Computed values

Ge2 N4 Si1 in P2_1/m, monoclinic, +3% uniaxial strain along [001] / PBE0@PBE / calculated smallest direct gap 4.693 eV
Al2 In1 Sb3 in P3m1, trigonal, at 4.5 GPa / r2SCAN meta-GGA / hole mass (harmonic mean over directions) 0.185 m_e
Co3 Fe2 Ni3 in P4mm, tetragonal / EAM (force field) (remark: without LO-TO splitting) / highest zone-center phonon frequency 310 cm⁻¹
Ti3 Zn1 in Pm-3m, cubic / GGA-PBE / density of states at the Fermi level 0.970 states/eV per atom / mean Fermi velocity 1.977 10⁵ m/s / shear modulus (Hill average) 52.80 GPa / Young's modulus (Hill average) 136.5 GPa / elastic constant C11 166.6 GPa / elastic constant C12 81.02 GPa
ordered Sn0.0625Ge0.3125Si0.625 in P1, triclinic, -3.6% uniaxial strain along [010] / PET-OMat-S (machine-learned potential) / volume 21.7 Å³ per atom
Pt1 Se2 Te2 Ti1 in P-3m1, trigonal, at 4 GPa / r2SCAN+rVV10 / net magnetic moment 0.06 μB per atom
Na1 O1 Rb1 in P4/nmm, tetragonal / MACE-MPA-0 (machine-learned potential) / lowest optical phonon at the zone centre (negative if imaginary) -135.1 cm⁻¹
Cs2AuInCl6 in Pmn21, at 8 GPa / PET-OMat-S (machine-learned potential) / volume 24.6 Å³ per atom
Li3 Mn4 Na1 O8 in C2/m, monoclinic / r2SCAN meta-GGA / net magnetic moment 0.00 μB per atom
Tl2MnF6 in P42/mnm / PBE+U / largest spin moment on one atom 4.470 μB
Re2S3Se in P3m1, at 1.5 GPa / r2SCAN+D3(BJ) / lattice constant a 3.200 Å / lattice constant c 12.02 Å / density 8.534 g/cm³ / mean distance to the nearest neighbour 2.402 Å / mean distance from the Re site to its 6 nearest neighbours 2.420 Å
GeSi11 in C2, +0.75% shear strain between [100] and [010] / r2SCAN meta-GGA / mean distance to the nearest neighbour 2.355 Å / shortest distance from Ge to its first shell of neighbours 2.392 Å / longest distance from Ge to its first shell of neighbours 2.400 Å
Mo2 Se7 Te1 W2 in Pm, monoclinic / GFN1-xTB (tight binding) (remark: doubtful: it relaxed to a cell whose proportions differ from the given one's by over 8%) / mean electron effective mass 0.87 electron masses
Al7 Cu1 in C2/m, monoclinic, -2.4% biaxial strain in the (001) plane / PET-OMat-S (machine-learned potential) / volume 15.4 Å³ per atom
C1 Ta1 Zr1 in P3m1, trigonal / MACE-MPA-0 (machine-learned potential) / formation energy -0.59 eV per atom
HfPtSSe3 in P3m1 / PBEsol+D3(BJ)-ATM / formation energy -0.93 eV per atom
Pb2SbVO6 in Amm2, +2% uniaxial strain along [010], other dimensions held / GGA-PBEsol / density of states within about 0.2 eV of the Fermi level 0.340 states/eV per atom / spin polarisation near the Fermi level 84.99 % / largest spin moment on one atom 1.318 μB / energy relative to the unstrained cell 3.170 meV/atom / uniaxial stress, positive in tension 4.114 GPa
Fe2 Mn2 Ni1 in I4mm, tetragonal / PET-OMat-S (machine-learned potential) (remark: not the ground state) / formation energy 0.05 eV per atom
Mg1 O1 in P4/nmm, tetragonal / SevenNet-l3i5 (machine-learned potential) (remark: doubtful: it includes the strain energy of another functional's geometry) / formation energy -2.27 eV per atom [observed: Mg1 O1 (Fm-3m): formation enthalpy -601.7 kJ/mol (298 K, coarse-crystalline)]
Co3 Rh1 in P-6m2, hexagonal / SCAN / net magnetic moment 1.53 μB per atom
O8 Ta1 V2 W1 in Cmm2, orthorhombic / SevenNet-l3i5 (machine-learned potential) (remark: not the ground state; doubtful: it relaxed to a cell whose proportions differ from the given one's by over 8%) / volume 11.5 Å³ per atom
HgBa2CuO4 in P4/mmm, -3% biaxial strain in the (001) plane / GGA-PBEsol / volume 17.1 Å³ per atom
Ga2 In1 N3 in P-3m1, trigonal, on the lattice of Sc2InN3 / GGA-PBE (remark: doubtful) / density of states within about 0.4 eV of the Fermi level 0.095 states/eV per atom
WMoSe4 in P-6m2, +1% biaxial strain in the (0001) plane / rev-vdW-DF2 / mean electron effective mass 0.56 electron masses
cubic VFeSb, on the lattice of NbFeSb / GGA-PBEsol / elastic constant C44 31.09 GPa / largest spin moment on one atom 0.000 μB / Poisson's ratio (Hill average) 0.328
Bi1 Ge1 Sb1 Te4 in I-4m2, tetragonal / MACE-MPA-0 (machine-learned potential) / volume 33.2 Å³ per atom
ordered Na0.4Li0.6F in I4/mmm, tetragonal / GGA-PBEsol (remark: doubtful) / hole mass (harmonic mean over directions) 3.235 m_e
Hf1 S4 V1, 2D sheet / GGA-PBE (remark: doubtful) / work function 5.64 eV
WMo3S8 in P-6m2 / HSEsol / calculated smallest direct gap 2.055 eV
Zr5Si3 in I4/mcm / GGA-PBE / formation energy -0.81 eV per atom [observed: Zr5Si3 (P63/mcm): formation enthalpy -138 kcal/mol (298 K)]
Ge1 Ta1 in F-43m, cubic / rSCAN / density of states within about 0.2 eV of the Fermi level 0.696 states/eV per atom / mean Fermi velocity 4.250 10⁵ m/s
Ge1 Si1 Sn1 in Cm, monoclinic / GFN1-xTB (tight binding) / volume 25.8 Å³ per atom